Formula  Symmetry  Functional  Result
cesium scandium sulfide (CsScS₂)  C2/c  DFT (r2SCAN)  volume per atom 36 Å³ per atom
Ca₂H₂BrI  P4mm  DFT (r2SCAN)  density 3.593 g/cm^3; mean NN distance 2.598 Å; lattice parameter along the a axis 3.932 Å; lattice parameter c 8.640 Å; average distance from the Ca site to its 4 nearest neighbors 2.333 Å